Computed values

Task: estimate the r2SCAN meta-GGA result for rhombohedral ScTi4N5 in R-3m.
Answer: net spin moment 0.00 μ_B/atom

Q: What does r2SCAN+rVV10 give for tetragonal BiTh2Te3 in P-4m2?
A: The net spin moment is 0.00 μ_B/atom.

Q: What does r2SCAN meta-GGA give for hexagonal Co5Ir in P-62m?
A: The net spin moment is 1.63 μ_B/atom.

Task: estimate the r2SCAN+D4 result for Ge2SiAs in R-3m.
Answer: net spin moment 0.00 μ_B/atom

Q: What does r2SCAN+rVV10 give for trigonal Sb2TeSe2 in P-3m1?
A: The net spin moment is 0.00 μ_B/atom.

Q: What does r2SCAN+rVV10 give for monoclinic Sn4TeSe3 in Pm?
A: The net spin moment is 0.00 μ_B/atom.

Task: estimate the r2SCAN meta-GGA result for cubic PdCuBe4 in F-43m.
Answer: net spin moment 0.00 μ_B/atom

Q: What does r2SCAN+rVV10 give for monoclinic Au6Sn7Si3P12 in C2?
A: The net spin moment is 0.00 μ_B/atom.

Task: estimate the r2SCAN meta-GGA result for Ba3CaCe4P8 in R-3m.
Answer: net spin moment 0.00 μ_B/atom

Q: What does r2SCAN+rVV10 give for triclinic CsLiBe2I3Br3 in P1?
A: The net spin moment is 0.00 μ_B/atom.

Q: What does r2SCAN meta-GGA give for monoclinic Li3MgNiO2F3 in P2/m?
A: The net spin moment is 0.00 μ_B/atom.

Q: What does r2SCAN meta-GGA give for orthorhombic Ca2NbO4 in Pbam?
A: The net spin moment is 0.00 μ_B/atom.